crystal & symmetry & method & excess enthalpy over a mechanical mixture of Pm-3m RuAl and Pm-3m RuTi [meV atom⁻¹] \\
\hline
trigonal Ru3Ti2Al & P-3m1, trigonal & PET-OMat-S (machine-learned potential) & -62.31 \\